Within r2SCAN+rVV10, LaScOS2 in P21/m is found to have a density ρ of 4.26 g/cm3, a formation energy ΔEcp relative to the most competing phases of 20 meV per atom and an E_coh per atom of 6.44 eV per atom.
Lu5Hf2Bi5 in #123 was studied in DFT (r2SCAN), where its density ρ equals 11.41 g/cm3, its formation energy ΔEcp relative to the most competing phases equals 94 meV per atom, its E_coh per atom equals 4.48 eV per atom and its DOS at EF equals 0.48 per eV per atom.
SrAuSi3 in #107 was studied in DFT-PBE, where its density ρ equals 6.21 g/cm3, its formation energy ΔEcp relative to the most competing phases equals 16 meV per atom, its E_coh per atom equals 4.04 eV per atom and its DOS at EF equals 0.28 per eV per atom.
Within r2SCAN+rVV10, KFe2AuTe4 in #3 is found to have a density ρ of 5.54 g/cm3, a formation energy ΔEcp relative to the most competing phases of 56 meV per atom and an E_coh per atom of 3.37 eV per atom.
WTeO6 in R-3 was studied in DFT (r2SCAN), where its density ρ equals 6.95 g/cm3, its formation energy ΔEcp relative to the most competing phases equals 22 meV per atom and its E_coh per atom equals 5.01 eV per atom.
Within r2SCAN+rVV10, LiOH in #1 is found to have a density ρ of 1.74 g/cm3, a formation energy ΔEcp relative to the most competing phases of 35 meV per atom and an E_coh per atom of 3.90 eV per atom. When LiOH (P4/nmm) is measured, the density is 1.45 g/cm³ (298 K) and the cohesive energy is 1111.1 kJ/mol (298 K).
Within DFT-PBE, KCr5Te8 in #12 is found to have a density ρ of 5.76 g/cm3, a formation energy ΔEcp relative to the most competing phases of -2 meV per atom, an E_coh per atom of 3.23 eV per atom and a DOS at EF of 0.11 per eV per atom.
K4H2S in R-3m was studied in r2SCAN+rVV10, where its density ρ equals 1.46 g/cm3, its formation energy ΔEcp relative to the most competing phases equals 63 meV per atom and its E_coh per atom equals 2.29 eV per atom.
Within DFT (r2SCAN), Ag2TeI6 in #9 is found to have a density ρ of 5.15 g/cm3 and an E_coh per atom of 1.93 eV per atom.
Within DFT (r2SCAN), Pt2CuGa in #139 is found to have a density ρ of 15.60 g/cm3, a formation energy ΔEcp relative to the most competing phases of -40 meV per atom, an E_coh per atom of 5.04 eV per atom and a DOS at EF of 0.24 per eV per atom.
SbTeI in #186 was studied in r2SCAN+rVV10, where its density ρ equals 5.72 g/cm3, its formation energy ΔEcp relative to the most competing phases equals -27 meV per atom and its E_coh per atom equals 2.51 eV per atom. Experimentally, SbTeI (orthorhombic) has a density of 5.96 g/cm³ (X-ray density).
Ba2LaInSe5 in #36 was studied in r2SCAN+rVV10, where its density ρ equals 5.52 g/cm3, its formation energy ΔEcp relative to the most competing phases equals 3 meV per atom and its E_coh per atom equals 4.71 eV per atom.